Task: estimate the r²SCAN result for the Os(Si) defect in β-Si3N4 (P6_3/m, no. 176) (lowest formation energy configuration for each q) (remark: not checked against measurements).
Answer: E(0/−) - E_VBM 2.90 eV, pressure coefficient of ε(0/-1) − E_V 6 meV/GPa and pressure coefficient of E_C − ε(0/-1) 9 meV/GPa

Task: estimate the G0W0@r²SCAN + r²SCAN relaxation energies result for the Si(Ta) defect in ferroelectric LiTaO3 (R3c, no. 161) (remark: the host's gap is unsure; the carriers probably lie mostly on the host's atoms; not converged with the cell's size; not checked against measurements).
Answer: E(3+/−) - E_VBM 1.47 eV